Formula  Space group  System  Functional  Result
Sc2Co2Se5  R-3m  -  r2SCAN+rVV10  net magnetization 0.0 μ_B/atom
BiAl5P4  P21  -  r2SCAN meta-GGA  net magnetization 0.0 μ_B/atom
NiSiN2  Pna21  -  r2SCAN meta-GGA  largest local moment 1.50 Bohr magnetons; saturation magnetisation μ_0M_s 0.00 T; E(lowest non-FM order) − E(FM) -16 meV per magnetic atom
Fe5Ga3  I4/mmm  (100) surface  r2SCAN meta-GGA  WF 4.1 eV
Cu2NiMn2  P42/m  -  r2SCAN meta-GGA  energy by which the lowest altermagnetic ordering is favored over its best non-AM competitor -12.7 meV per magnetic atom
Hf5C2  P63/mmc  -  r2SCAN meta-GGA  theoretical density 12.63 g/cm^3; signed distance to the hull of all other phases (positive above) 48 meV per atom; crystal binding energy relative to isolated atoms 7.34 eV atom⁻¹; N(EF) 0.56 per eV per atom
Fe6Mn2Ta  Cmc21  -  r2SCAN meta-GGA  average volume per atom 13 Å3/atom
Sn3FeCa  Pm-3n  -  r2SCAN meta-GGA  average volume per atom 23 Å3/atom
BaNiC2  P4/mmm  -  DFT (PBEsol)  theoretical density 4.45 g/cm^3; signed distance to the hull of all other phases (positive above) 134 meV per atom; N(EF) 0.14 per eV per atom
Ni3BiO6  Pc  -  r2SCAN+U+rVV10  formation energy per atom -1.1 eV atom⁻¹
Pd4Zr3As4  Pm  -  r2SCAN meta-GGA  B0 134 GPa
Ti4CN  P21/c  -  r2SCAN meta-GGA  net magnetization 0.0 μ_B/atom